We ran r²SCAN+rVV10 on the reaction H* + H* → H2(g) (recombinative desorption) at two bonded surface atoms (Ga-H and N-H) on otherwise clean (10-10) surface of GaN subjected to −3.0% strain in the surface plane (surface supercell of 1.24 nm²) and found that its net charge of the reacting Ga atom from Bader analysis of the transition state is 1.65 e and its net charge of the reacting N atom from Bader analysis of the transition state is -1.61 e.